Computed values

Crystal & Case & Method & Calculated energy band gap [eV] \\
\hline
LaAu3Al3 & thin film exposing the (100) face, about 9 Å thick (on the ordered crystal's own axes) & HISS & 0.0 \\